CsRbKCrF₆ [F4̄3m] by r2SCAN (remark: doubtful: the cell and its end members may not have kept one structure) → energy of mixing from Cs2KCrF6 and Rb2KCrF6 in the Fm-3m structure 2.124 meV/atom